DFT results

| crystal | space group | system | functional | remark | result |
|---|---|---|---|---|---|
| La2Pt4Al3Si (lanthanum platinum aluminum silicide) | P-4m2 | Pd_Pt defect (site 1 of 3), 1 out of 16 | r2SCAN+rVV10 | - | N(E) within ~0.4 eV of E_F 0.554 states/eV per atom |
| HfTiN | C2/m | neutral Ti-on-Hf antisite, 36-atom cell | hybrid DFT (HSE06) | - | N(E) within ~0.4 eV of E_F 0.483 states/eV per atom |
| intermetallic AuCuSn2 | P-3m1 | - | DFT-PBEsol | - | average volume per atom 20.4 Å³ per atom |
| Si5CGe4 | P1 | P_Ge defect (site 4 of 4), 1 out of 12 | rMS-RPBEl | doubtful: the cells may differ in a second way, such as a distortion that only some of them made, so their differences needn't come from the stated change | N(E) within ~0.4 eV of E_F 0.099 states/eV per atom |